Simulation summary

When mobile holes (h⁺) in antiperovskite Sr3SbN (Pm-3m) is calculated with r2SCAN with spin–orbit coupling (remark: The undoped crystal's own electrons and holes change the coefficient by 10 μV/K or more up to 10¹⁸ per cm³ at 600 K and up to 10¹⁹ at 900 K, and the second set's often at heavier doping and lower temperature too. Those values, of which some even have their sign reversed, hang on the gap, and on giving electrons and holes the same relaxation time. r2SCAN usually makes a gap too narrow. HSE06 gives these bands a gap of 0.86 eV), the (S²σ/τ)_max at T = 300 K subject to abs(S) ≥ 100 μV/K is 5.2 ×10¹⁰ W/(m K² s) and the (S²σ/τ)_max at T = 600 K subject to abs(S) ≥ 100 μV/K is 19 ×10¹⁰ W/(m K² s).